DFT results

[TASK] oxygen interstitial near the heterointerface of an amorphous HfO2 film on amorphous InGa3Zn2O8, a-InGa3Zn2O8, 0.2 Å from interface 1, neighbours 1 Hf + 1 O + 1 Zn at q = 0, 1 Hf + 1 In + 1 Zn at q = -2 (remark: one site in one model; shallow levels aren't counted; includes a wider rearrangement of the stack; the defect moves or rebonds away from this site; its depth differs with its charge): stable charge with the Fermi level at the VBM of amorphous InGa3Zn2O8 = 0.00 e, stable charge with the Fermi level at the CBM of amorphous InGa3Zn2O8 = -2 e
[HSE06 ΔSCF on r2SCAN+rVV10 geometries] clean (0001) surface of hexagonal La2O3, C atom (bonded to 3 H and N; one of 4 alike) of intact adsorbed SiMe2(NMe2)2, coverage 0.83 × 10¹⁴ cm⁻² (remark: its lab check passed, but had no case like this; a little less sure, as it converged slowly): core-level C 1s binding energy (from the vacuum level of the adsorbate-free surface, calibrated to one measured line) = 289.77 eV